Computed values

| formula | system | theory | remark | result |
|---|---|---|---|---|
| amorphous 5:1:3 indium-gallium-zinc oxide | O atom (bonded to 3 In and 1 Zn; 3.86 Å from the defect) at interstitial H (charge -1; as H on metal; nearest metals In at 1.8 Å, Ga at 2.0 Å, Ga at 2.6 Å, Zn at 2.8 Å and In at 3.4 Å) | LAK on r²SCAN geometries | such values missed their lab check; a learned potential made the glass; usually not the lowest form at this charge | ¹⁷O quadrupole coupling C_Q (eQV_zz/h) 2.56 MHz |
| a-InGaZnO$_4$ (cooling rate 270 K/ps) | O atom (bonded to 1 In, 1 Ga and 1 Zn; to 1 In, 2 Ga and 1 Zn without the defect; 3.89 Å from the defect) at interstitial H (charge -1; as a hydroxyl; nearest metals Zn at 2.6 Å, In at 2.6 Å, In at 2.7 Å, Ga at 3.0 Å and In at 3.4 Å) | LAK on r²SCAN geometries | such values missed their lab check; a learned potential made the glass; metals trap two of the electrons, and in HSE06 such forms are almost never as stable as charge +1; the sign means little, as η is near 1 | ¹⁷O quadrupole coupling C_Q (eQV_zz/h) -3.82 MHz |
| amorphous In-Ga-Zn oxide (In:Ga:Zn = 2:1:1) | O atom (bonded to 2 Ga and 1 Zn; 3.78 Å from the defect) at interstitial H (charge -1; as a hydroxyl; nearest metals Zn at 2.4 Å, Zn at 2.5 Å, In at 2.6 Å, In at 2.8 Å and In at 3.0 Å) | r2SCAN meta-GGA | such values missed their lab check; a learned potential made the glass; metals trap two of the electrons, and in HSE06 such forms are almost never as stable as charge +1 | ¹⁷O quadrupole coupling C_Q (eQV_zz/h) 3.90 MHz; electric-field-gradient (EFG) asymmetry η 0.86 |
| amorphous 5:1:6 indium-gallium-zinc oxide | O atom (bonded to 1 In and 3 Zn; 3.25 Å from the defect) at an O vacancy (charge +2; the missing O was bonded to 2 In and 2 Zn; nearest metals In at 2.5 Å, Zn at 2.6 Å, Zn at 2.6 Å, Zn at 2.6 Å and In at 2.7 Å) | HSE06 on r²SCAN geometries | such values missed their lab check; a learned potential made the glass | ¹⁷O quadrupole coupling C_Q (eQV_zz/h) 3.51 MHz |